- reaction Ru(C2H5)Cp(CO)2* → Ru(C2H5)Cp(CO)* + CO* on Ru(10-11): harmonic transition-state theory on rev-vdW-DF2 (remark: this method missed its lab check on barriers; the saddle is mainly another motion than the bond's breaking) 200 °C forward rate constant, log10(k/s⁻¹) 8.3, 300 °C forward rate constant, log10(k/s⁻¹) 9.1, 400 °C forward rate constant, log10(k/s⁻¹) 9.7
- the second transition state in the aqueous oxidation of the Ge-Ge bond of Ge(OH)3-GeH3 (a cluster model of germanium) by peracetic acid with HF, 3 further explicit waters, etchant at 1 mol/L, its parts already together, multistep oxidation; at this point: 3 H transfers: B3LYP-D4/C-PCM length of the Ge–Ge bond to the leaving group 2.439 Å, abs(ν_imag) 568 cm^-1
- SiO2(0001) (α-quartz) with 9.7 geminal silanols/nm², post-modified with 0.7 HF/nm², recoil ejection of H2O from the surface, kick along the outward normal to the group H2O as a whole, which has no covalent bonds to the surface and whose O lies 0.68 Å below the highest atom, 1.44 nm² cell at 0 K: r2SCAN molecular dynamics (remark: not checked against measurements; may be off, as the trajectory didn't conserve energy well; the threshold for a recoil of one of its atoms alone could be quite different) threshold recoil energy Eth 0.785 eV, threshold recoil energy normalized to the frozen-atom removal energy 1.01
- MgZn3Se4 [P-43m], interstitial Ti, an ordered alloy, in the growth that favours it most, with chemical potentials relative to the elements of -0.95 eV for Ti: r2SCAN with HSE06 band edges (remark: a lower state may be missing; an unsure finite-size correction; not checked against measurements) defect formation energy of the +4 charge state for EF at the valence band edge -1.42 eV, defect formation energy of the +3 charge state for EF at the valence band edge -1.16 eV